{"formula": "quartz (SiO₂)", "sg": "No. 154", "case": "beryllium dopant on a silicon site (Be_Si), charge -1, spin 1/2, about C1 symmetry", "xc": "HSE06", "total beryllium spin population [electrons]": -0.01, "total oxygen spin population [electrons]": 1.00, "total silicon spin population [electrons]": 0.01}